Computed values

Ga8Rh3Sc3 in Immm was studied in r²SCAN, where its free-carrier plasma frequency equals 3.09 eV, its root-mean-square Fermi velocity equals 3.56 ×10⁵ m/s, its ρλ equals 20.3 ×10⁻¹⁶ Ω m², its lowest free-carrier plasma energy equals 2.52 eV, its largest principal value of ω_p equals 3.34 eV and its figure of merit ρλ along the optimal transport axis equals 18.0 ×10⁻¹⁶ Ω m².

FeTi6As2 in P-62m was studied in r²SCAN, where its free-carrier plasma frequency equals 1.58 eV, its root-mean-square Fermi velocity equals 1.66 ×10⁵ m/s, its ρλ equals 37.5 ×10⁻¹⁶ Ω m², its lowest free-carrier plasma energy equals 1.04 eV, its largest principal value of ω_p equals 2.30 eV and its figure of merit ρλ along the optimal transport axis equals 20.2 ×10⁻¹⁶ Ω m².

BaCa2Ga2 in I4/mmm was studied in r²SCAN, where its free-carrier plasma frequency equals 2.57 eV, its root-mean-square Fermi velocity equals 3.09 ×10⁵ m/s, its ρλ equals 25.0 ×10⁻¹⁶ Ω m², its lowest free-carrier plasma energy equals 2.22 eV, its largest principal value of ω_p equals 3.16 eV and its figure of merit ρλ along the optimal transport axis equals 17.0 ×10⁻¹⁶ Ω m².

Ce2UOs3 in R-3m was studied in r²SCAN, where its free-carrier plasma frequency equals 3.11 eV, its root-mean-square Fermi velocity equals 2.70 ×10⁵ m/s, its ρλ equals 14.6 ×10⁻¹⁶ Ω m², its lowest free-carrier plasma energy equals 2.48 eV, its largest principal value of ω_p equals 4.09 eV and its figure of merit ρλ along the optimal transport axis equals 8.78 ×10⁻¹⁶ Ω m².

Within r²SCAN, BiHfMg14 in P-6m2 is found to have a free-carrier plasma frequency of 3.61 eV, a root-mean-square Fermi velocity of 4.66 ×10⁵ m/s, a ρλ of 19.9 ×10⁻¹⁶ Ω m², a lowest free-carrier plasma energy of 2.94 eV, a largest principal value of ω_p of 3.90 eV and a figure of merit ρλ along the optimal transport axis of 17.4 ×10⁻¹⁶ Ω m².

La2C in R-3m was studied in r2SCAN+rVV10, where its free-carrier plasma frequency equals 3.55 eV, its root-mean-square Fermi velocity equals 4.80 ×10⁵ m/s, its ρλ equals 19.3 ×10⁻¹⁶ Ω m², its lowest free-carrier plasma energy equals 2.58 eV, its largest principal value of ω_p equals 3.95 eV and its figure of merit ρλ along the optimal transport axis equals 15.9 ×10⁻¹⁶ Ω m².

Within r²SCAN, RhMn3Se6 in R3 is found to have a free-carrier plasma frequency of 1.54 eV, a root-mean-square Fermi velocity of 2.65 ×10⁵ m/s, a ρλ of 60.2 ×10⁻¹⁶ Ω m², a lowest free-carrier plasma energy of 1.51 eV, a largest principal value of ω_p of 1.59 eV and a figure of merit ρλ along the optimal transport axis of 58.4 ×10⁻¹⁶ Ω m².

IrSr6Sb2 in P-62m was studied in r2SCAN+rVV10, where its free-carrier plasma frequency equals 0.63 eV, its root-mean-square Fermi velocity equals 1.26 ×10⁵ m/s, its ρλ equals 188 ×10⁻¹⁶ Ω m², its lowest free-carrier plasma energy equals 0.47 eV, its largest principal value of ω_p equals 0.86 eV and its figure of merit ρλ along the optimal transport axis equals 116 ×10⁻¹⁶ Ω m².

CuPd3La4 in Pmm2 was studied in r²SCAN, where its free-carrier plasma frequency equals 4.15 eV, its root-mean-square Fermi velocity equals 4.49 ×10⁵ m/s, its ρλ equals 13.3 ×10⁻¹⁶ Ω m², its lowest free-carrier plasma energy equals 3.48 eV, its largest principal value of ω_p equals 4.85 eV and its figure of merit ρλ along the optimal transport axis equals 9.62 ×10⁻¹⁶ Ω m².

Within r²SCAN, GaZnAgMg2 in P21/m is found to have a free-carrier plasma frequency of 5.71 eV, a root-mean-square Fermi velocity of 9.36 ×10⁵ m/s, a ρλ of 15.2 ×10⁻¹⁶ Ω m², a lowest free-carrier plasma energy of 4.70 eV, a largest principal value of ω_p of 6.24 eV and a figure of merit ρλ along the optimal transport axis of 13.0 ×10⁻¹⁶ Ω m².

Within r²SCAN, Al8Au3Ca3 in C2/m is found to have a free-carrier plasma frequency of 3.99 eV, a root-mean-square Fermi velocity of 6.37 ×10⁵ m/s, a ρλ of 20.7 ×10⁻¹⁶ Ω m², a lowest free-carrier plasma energy of 3.29 eV, a largest principal value of ω_p of 4.94 eV and a figure of merit ρλ along the optimal transport axis of 13.6 ×10⁻¹⁶ Ω m².

Al3CuHf2 in R-3m was studied in r²SCAN, where its free-carrier plasma frequency equals 3.75 eV, its root-mean-square Fermi velocity equals 4.01 ×10⁵ m/s, its ρλ equals 14.9 ×10⁻¹⁶ Ω m², its lowest free-carrier plasma energy equals 3.70 eV, its largest principal value of ω_p equals 3.85 eV and its figure of merit ρλ along the optimal transport axis equals 14.1 ×10⁻¹⁶ Ω m².

Within r²SCAN, GaZnLa2 in P4/mmm is found to have a free-carrier plasma frequency of 3.17 eV, a root-mean-square Fermi velocity of 2.86 ×10⁵ m/s, a ρλ of 16.0 ×10⁻¹⁶ Ω m², a lowest free-carrier plasma energy of 2.88 eV, a largest principal value of ω_p of 3.68 eV and a figure of merit ρλ along the optimal transport axis of 13.0 ×10⁻¹⁶ Ω m².

Cu4IrY5 in P4/mmm was studied in r²SCAN, where its free-carrier plasma frequency equals 4.46 eV, its root-mean-square Fermi velocity equals 4.92 ×10⁵ m/s, its ρλ equals 13.0 ×10⁻¹⁶ Ω m², its lowest free-carrier plasma energy equals 3.72 eV, its largest principal value of ω_p equals 4.79 eV and its figure of merit ρλ along the optimal transport axis equals 11.0 ×10⁻¹⁶ Ω m².

CaPd4 in Imma was studied in r²SCAN, where its free-carrier plasma frequency equals 4.00 eV, its root-mean-square Fermi velocity equals 3.60 ×10⁵ m/s, its ρλ equals 13.3 ×10⁻¹⁶ Ω m², its lowest free-carrier plasma energy equals 3.34 eV, its largest principal value of ω_p equals 4.95 eV and its figure of merit ρλ along the optimal transport axis equals 9.26 ×10⁻¹⁶ Ω m².

Al6TaHf in P4/mmm was studied in r²SCAN, where its free-carrier plasma frequency equals 3.11 eV, its root-mean-square Fermi velocity equals 5.45 ×10⁵ m/s, its ρλ equals 29.2 ×10⁻¹⁶ Ω m², its lowest free-carrier plasma energy equals 2.71 eV, its largest principal value of ω_p equals 3.30 eV and its figure of merit ρλ along the optimal transport axis equals 26.4 ×10⁻¹⁶ Ω m².

In5Y6Li in Cmmm was studied in r²SCAN, where its free-carrier plasma frequency equals 2.16 eV, its root-mean-square Fermi velocity equals 3.06 ×10⁵ m/s, its ρλ equals 35.3 ×10⁻¹⁶ Ω m², its lowest free-carrier plasma energy equals 1.96 eV, its largest principal value of ω_p equals 2.40 eV and its figure of merit ρλ along the optimal transport axis equals 29.8 ×10⁻¹⁶ Ω m².

Ce4O4S3 in Pbam was studied in r²SCAN, where its free-carrier plasma frequency equals 0.41 eV, its root-mean-square Fermi velocity equals 0.30 ×10⁵ m/s, its ρλ equals 99.9 ×10⁻¹⁶ Ω m², its lowest free-carrier plasma energy equals 0.14 eV, its largest principal value of ω_p equals 0.52 eV and its figure of merit ρλ along the optimal transport axis equals 69.4 ×10⁻¹⁶ Ω m².

Ni2S in C2/c was studied in r²SCAN, where its free-carrier plasma frequency equals 3.84 eV, its root-mean-square Fermi velocity equals 3.37 ×10⁵ m/s, its ρλ equals 11.8 ×10⁻¹⁶ Ω m², its lowest free-carrier plasma energy equals 3.36 eV, its largest principal value of ω_p equals 4.16 eV and its figure of merit ρλ along the optimal transport axis equals 9.87 ×10⁻¹⁶ Ω m².

Within r²SCAN, Pd6Ba2SiSb in R-3m is found to have a free-carrier plasma frequency of 2.98 eV, a root-mean-square Fermi velocity of 4.36 ×10⁵ m/s, a ρλ of 26.4 ×10⁻¹⁶ Ω m², a lowest free-carrier plasma energy of 2.44 eV, a largest principal value of ω_p of 3.21 eV and a figure of merit ρλ along the optimal transport axis of 23.8 ×10⁻¹⁶ Ω m².

Within r²SCAN, ScMgAuGa in F-43m is found to have a free-carrier plasma frequency of 5.88 eV, a root-mean-square Fermi velocity of 9.27 ×10⁵ m/s and a ρλ of 13.3 ×10⁻¹⁶ Ω m².

Within r2SCAN+rVV10, MnTeS in P3m1 is found to have a free-carrier plasma frequency of 3.35 eV, a root-mean-square Fermi velocity of 5.09 ×10⁵ m/s, a ρλ of 24.0 ×10⁻¹⁶ Ω m², a lowest free-carrier plasma energy of 2.87 eV, a largest principal value of ω_p of 3.57 eV and a figure of merit ρλ along the optimal transport axis of 22.1 ×10⁻¹⁶ Ω m².

Mg2Ru5P3 in Cmc21 was studied in r²SCAN, where its free-carrier plasma frequency equals 2.08 eV, its root-mean-square Fermi velocity equals 2.48 ×10⁵ m/s, its ρλ equals 31.3 ×10⁻¹⁶ Ω m², its lowest free-carrier plasma energy equals 0.82 eV, its largest principal value of ω_p equals 2.63 eV and its figure of merit ρλ along the optimal transport axis equals 19.7 ×10⁻¹⁶ Ω m².

GaCrTaC in P63mc was studied in r²SCAN, where its free-carrier plasma frequency equals 2.65 eV, its root-mean-square Fermi velocity equals 3.37 ×10⁵ m/s, its ρλ equals 25.9 ×10⁻¹⁶ Ω m², its lowest free-carrier plasma energy equals 0.97 eV, its largest principal value of ω_p equals 3.18 eV and its figure of merit ρλ along the optimal transport axis equals 18.6 ×10⁻¹⁶ Ω m².